tetragonal TiMnRh₆ [P4/mmm] by r2SCAN -> bulk modulus 234 GPa
tetragonal ordered SrPd₂Ge₀.₅Si₁.₅ [P4̄m2] by r2SCAN -> unscreened plasma energy of free electrons 5.13 eV, least unscreened plasma energy over polarisations 3.31 eV, lowest plasmon 13.63 eV, plasmonic quality −ε1/ε2 at 633 nm 1.2, sunlight absorbed by an opaque piece 30 %, daylight through a 10 nm film 42 %